Q: What does r²SCAN give for Si_{Sb} in BaCdFSb in P4/nmm, No. 129 (12.5% Si)?
A: The a-axis lattice constant is 4.574 Å, the unit-cell edge length c is 9.855 Å, the average distance from the dopant site to its 4 nearest neighbors is 2.736 Å and the volume change per atom is -1.185 %.

Task: estimate the r²SCAN result for Ga3N2As in P63mc.
Answer: a-axis lattice constant 3.428 Å and unit-cell edge length c 17.34 Å